Boltzmann equation in r²SCAN run on ZrHfO4 in #65, temperature: 300 finished: Tr(κL)/3 (r2SCAN, T = 300 K) = 20.1 W/m-K, lattice thermal conductivity along the least conductive direction at 300 K (BTE, r2SCAN) = 15.40 W/m-K, κL,max/κL,min at 300 K (r2SCAN, BTE) = 1.81, mean ratio of phonon line width to phonon frequency at 300 K (DFT-BTE, r2SCAN) = 1.73 %, fractional contribution of intermode tunnelling to κph at T = 300 K from the phonon Boltzmann equation in r2SCAN = 1.56 %
Boltzmann equation in r²SCAN run on AlTcGe in #129, temperature: 300 finished: Tr(κL)/3 (r2SCAN, T = 300 K) = 20.0 W/m-K, lattice thermal conductivity along the least conductive direction at 300 K (BTE, r2SCAN) = 12.57 W/m-K, κL,max/κL,min at 300 K (r2SCAN, BTE) = 1.89, mean ratio of phonon line width to phonon frequency at 300 K (DFT-BTE, r2SCAN) = 0.59 %, fractional contribution of intermode tunnelling to κph at T = 300 K from the phonon Boltzmann equation in r2SCAN = 1.12 %